formula & symmetry & case & method & result \\
\hline
Ni$_4$Cu$_5$Ru$_3$ & P3m1 & - & HSE06 & calculated energy gap 0.0 eV \\
Al$_3$B$_3$N$_3$SbP$_2$ & P31m & under biaxial strain of +1.5% in the (0001) plane, other dimensions fixed & HSE06 & energy at which optical absorption first reaches 10 per micrometre 3.299 eV; spectral reflectance at 589 nm 22.96 %; refractive index n (λ = 589 nm) 2.840; 589 nm extinction coefficient 0.041; refractive index n (λ = 193 nm) 2.490; 193 nm extinction coefficient 1.647 \\